As6Ga5In (P-4m2) / r²SCAN+D4 / calculated lowest direct bandgap 0.692 eV
CTe2 (R-3c) / HSE06+D3(BJ) / calculated lowest direct bandgap 1.367 eV
InAl2GaN2Sb2 (Pm) / GGA-PBEsol / bulk modulus 83 GPa
NbPd3Ta (Cmcm), on the lattice of TaNbAu3 / HSE12s / density of electronic states g(E) within roughly 0.2 eV on either side of the Fermi level 0.532 states/eV per atom
Ca2Ge2NiRu (P-4m2) / HISS / min. optical phonon freq. at Γ (imag. as negative) 143.5 cm^-1
AlCu2ScSe4 (I-42m), +1.5% biaxial strain in the (001) plane / HSE / cell volume per atom 23 Å3/atom
GeO4Zr (I41/amd), +1% biaxial strain in the (001) plane / optB88-vdW / calculated VBM–CBM gap 3.7 eV
IrLiTe2 (P-3m1) / LDA / min. optical phonon freq. at Γ (imag. as negative) 150.0 cm^-1
Ni3Sn4 (C2/m), at 10 GPa / GGA-PBEsol / min. optical phonon freq. at Γ (imag. as negative) 105.6 cm^-1
MnNb4 (I4/m), +2% biaxial strain in the (001) plane / HSE / calculated VBM–CBM gap 0.0 eV
ClFIY (R3m) / SevenNet-l3i5+D3(BJ) (machine-learned potential) / cell volume per atom 24 Å3/atom
NbWTe4 (Cm) / r²SCAN+rVV10 / cell volume per atom 26 Å3/atom
F (I4/m), at 0.5 GPa / GLLB-SC / calculated VBM–CBM gap 6.0 eV
Pd7In (I4/mmm), +1% uniaxial strain along [100] / HSE / min. optical phonon freq. at Γ (imag. as negative) 90.07 cm^-1
InAl3PSb3 (R3m) / MS0 / E_f -0.3 eV atom⁻¹
AlCaHfIr2 (I-4m2) / PET-OMat-S (machine-learned potential) / cell volume per atom 20 Å3/atom